formula, symmetry, case, functional, result
tetragonal O₄Rb₃V, I-42m, in the K₃VO₄ lattice, r2SCAN, mean distance to the nearest neighbour 2.059 Å; mean distance from the Rb site to its 4 nearest neighbours 2.649 Å
orthorhombic HfO₈Sn₃, Immm, in the Sn₃GeO₈ lattice, r2SCAN, mean distance to the nearest neighbour 2.010 Å; mean distance from the Hf site to its 6 nearest neighbours 2.036 Å
orthorhombic Cs₃I₄Rb, Cmmm, in the Cs₃RbBr₄ lattice, r2SCAN, mean distance to the nearest neighbour 3.570 Å; mean distance from the I site to its 6 nearest neighbours 3.613 Å
LaLuO3, P63/mmc, on the lattice of LaScO3, HSE06, mean distance to the nearest neighbour 2.169 Å; mean distance from the Lu site to its 5 nearest neighbours 2.139 Å
Mg2TiO4, C2/m, on the lattice of Mg2HfO4, HSE06, mean distance to the nearest neighbour 1.989 Å; mean distance from the Ti site to its 6 nearest neighbours 2.042 Å
monoclinic LaO₈Ta₂Y, P2, "+2.4% biaxial strain in (001), no Poisson relaxation", r2SCAN, mean distance to the nearest neighbour 2.004 Å; shortest distance from Ta to its first shell of neighbours 1.879 Å; longest distance from Ta to its first shell of neighbours 2.225 Å
orthorhombic InN₄Sc₂Y, Cmmm, "+1% biaxial strain in (001), no Poisson relaxation", r2SCAN, mean distance to the nearest neighbour 2.327 Å; shortest distance from Sc to its first shell of neighbours 2.331 Å; longest distance from Sc to its first shell of neighbours 2.368 Å
hexagonal BaMgOPo, P6₃mc, "+3% biaxial strain in (0001), no Poisson relaxation", HSE06, mean distance to the nearest neighbour 2.359 Å; shortest distance from O to its first shell of neighbours 1.894 Å; longest distance from O to its first shell of neighbours 1.894 Å
trigonal O₆Os₂Sr, P-31m, "+1.5% biaxial strain in (0001), no Poisson relaxation", r2SCAN, mean distance to the nearest neighbour 2.026 Å; shortest distance from Os to its first shell of neighbours 1.957 Å; longest distance from Os to its first shell of neighbours 1.957 Å
monoclinic Ga₂NiRh₃, P2/m, in the Rh₃PtGa₂ lattice, r2SCAN, mean distance to the nearest neighbour 2.604 Å; mean distance from the Ni site to its 12 nearest neighbours 2.712 Å
PtSeTe, P-3m1, "-2.25% uniaxial strain along [1-100], other dimensions held", r2SCAN+D3(BJ), mean distance to the nearest neighbour 2.588 Å; shortest distance from Te to its first shell of neighbours 2.646 Å; longest distance from Te to its first shell of neighbours 2.659 Å
hexagonal AsK₄Na₂P, P-6m2, in the K₄Na₂PSb lattice, HSE06, mean distance to the nearest neighbour 3.313 Å; mean distance from the As site to its 3 nearest neighbours 3.138 Å